Simulation summary

r2SCAN gives Y<sub>4</sub>SiAs<sub>3</sub> (Pm-3m, #221) a density ρ of 5.10 g cm⁻³, a decomposition energy (negative if stable) of 103 meV atom⁻¹, a crystal binding energy relative to isolated atoms of 5.20 eV per atom and an electronic density of states at the Fermi level N(E<sub>F</sub>) of 0.28 per eV per atom. r2SCAN+rVV10 gives Na2O (Fm-3m) a density ρ of 2.50 g cm⁻³, a decomposition energy (negative if stable) of -392 meV atom⁻¹ and a crystal binding energy relative to isolated atoms of 3.09 eV per atom. In the lab, Na2O (Fm-3m) shows a density of 2.36 g/cm³ and a cohesive energy of 210 kcal/mol (298 K). r2SCAN gives ordered Ba<sub>0.5</sub>Sr<sub>0.5</sub>Mg<sub>2</sub> (P6<sub>3</sub>mc, #186) a density ρ of 2.73 g cm⁻³, a decomposition energy (negative if stable) of 4 meV atom⁻¹, a crystal binding energy relative to isolated atoms of 1.88 eV per atom and an electronic density of states at the Fermi level N(E<sub>F</sub>) of 0.77 per eV per atom. r2SCAN gives cristobalite-type boron arsenate (I-4, #82) a density ρ of 3.63 g cm⁻³, a decomposition energy (negative if stable) of -60 meV atom⁻¹ and a crystal binding energy relative to isolated atoms of 5.23 eV per atom. When it is measured, the density is 3.64 g/cm³.